Formula, System, Functional, Remark, Kinetic energy of the reflected argon atom [eV], Reflected Ar energy as a percentage of its incident energy [%]
reorganized amorphous Si3N4 network with fluorine and NH present, "one impact of a neutral 50 eV Ar atom, incidence angle 30° to the normal, impact parameters 1.59 Å (H, 1.0 Å below the top) and 1.66 Å (N, 1.8 Å below the top), 0 K", RPBE molecular dynamics, "not checked against measurements; one trajectory, not a mean; a learned potential made the glass", 2.37, 4.7